First-principles data

Compound & Space group & Functional & Fermi-level density of states D(E$_F$) of the bulk crystal [states/(eV atom)] \\
\hline
diplatinum silicide (Pt$_2$Si) & I4/mmm, No. 139 & PBEsol + non-self-consistent spin-orbit coupling on rescaled r²SCAN geometries & 0.263 \\